Crystal; Space group; Case; Method; Remark; Formation energy [eV/atom]
RbK₂B₂Ta₃O₁₂; Amm2; -; SevenNet-l3i5+D3(BJ) (machine-learned potential); -; -2.68
AgAl; R3̄m; -; PET-MAD-S 1.6 (machine-learned potential); -; -0.02
Ge₂SnSi₃N₈; Cm; -; GGA-PBE; -; -0.25
Si₃GeC₂O₄; C2; -; PBE+D3(BJ); -; -1.38
ScGe₂SbSe₅; P3m1; sheet, 1 layer; rev-vdW-DF2; -; -0.62
WS₂; P6₃/mmc; sheet, 1 layer; r²SCAN; doubtful: it includes the strain energy of another functional's geometry; -0.93
CoNiCu₂; Pmm2; -; GGA-PBEsol; doubtful: it includes the strain energy of another functional's geometry; 0.08
Cs₃RbAu₇Sn₂; R3m; -; GGA-PBEsol; -; -0.32
In₄Sb₂AsP; P4̄2m; -; PET-OMat-S+D3(BJ) (machine-learned potential); -; -0.07
TiNiSi₂; P4/mmm; -; PET-OMat-S (machine-learned potential); -; -0.50
MgTiNi₂Bi₂; R3m; -; MACE-MPA-0 (machine-learned potential); -; -0.24
Zn₆P₃I₂Cl; -; sheet; PET-OMat-S+D3(BJ) (machine-learned potential); -; -0.33
chalcopyrite MgSiP2; I-42d; -; PBE+D3; -; -0.48
ordered In₀.₅Ga₀.₅Se; Pm; -; LDA; doubtful: it includes the strain energy of another functional's geometry; -0.52
ordered MgCl₁.₅Br₀.₅; P6̄m2; -; PBE+D3(BJ); doubtful: it includes the strain energy of another functional's geometry; -1.70
ordered InAs₀.₇₅P₀.₂₅; P4̄3m; -; MACE-MPA-0 (machine-learned potential); -; -0.24
Be₂ZnCdSe₃Te; Pmm2; -; GGA-PBE; -; -0.57
Ru₂Al₃; I4/mmm; -; MACE-MPA-0 (machine-learned potential); -; -0.70
Ge₂NPO; Cc; -; AM05; doubtful: it includes the strain energy of another functional's geometry; -0.34
Fe₄Pt₃Pd; Cmmm; -; GGA-PBEsol; doubtful: it includes the strain energy of another functional's geometry; -0.17
HfZrSn₂O₈; I4̄; -; revPBE; doubtful: it includes the strain energy of another functional's geometry; -2.31
ordered AlS₀.₅Se₀.₅; P6̄m2; -; r²SCAN+D4; -; -0.93
LaB₅P; P4mm; -; PET-OMat-S (machine-learned potential); -; -0.24
Sn₂PtS₄Se₂; C2/m; sheet, 1 layer; optB88-vdW; doubtful: it includes the strain energy of another functional's geometry; -0.35